r²SCAN run on BeH2 [I-42d], (101) surface (remark: may be polar) finished: surface energy = 1.59 J/m²
r²SCAN run on Al1 C1 Li1 [F4̄3m] finished: formation energy = -0.20 eV per atom
HSE run on Be1 P2 Si1 [Pna2₁] finished: theoretical band gap = 1.98 eV
r2SCAN+rVV10 run on ordered CdSb₀.₅As₀.₅ [P2₁/c] finished: density = 6.71 g/cm³, energy above competing phases = 12 meV/atom, cohesive energy = 2.23 eV/atom
r2SCAN+rVV10 run on kawazulite (Bi₂Te₂Se) finished: density = 7.56 g/cm³, energy above competing phases = -12 meV/atom, cohesive energy = 2.91 eV/atom; vs observed: density 8.08 g/cm³ (kawazulite, calculated from X-ray cell)
r²SCAN run on Li4CuAlSi2 [P-4m2] finished: volume = 13.3 Å³ per atom
HSE run on BeGa2GeN4 [Pc] finished: theoretical least direct gap = 4.08 eV
r²SCAN run on F3 H1 Mn2 [P4₂/m] finished: theoretical band gap = 2.27 eV